DFT results

We ran ωB97X-D3(BJ) on the gas-phase protolysis Ti(N(CH3)2)4 + CH3CH(CH3)OH → Ti(CH3CH(CH3)O)(N(CH3)2)3 + HN(CH3)2 and found that its internuclear separation of the reacting Ti–N bond in the first reactant is 1.90 Å, its Ti–N Mayer bond order in the first reactant (reacting bond) is 0.96, its q_Hirshfeld(Ti) in the first reactant is 0.51 e, its length of the hydrogen–oxygen bond that reacts in the second reactant is 0.96 Å and its BO_Mayer(H–O) of the reacting bond in reactant 2 is 0.98.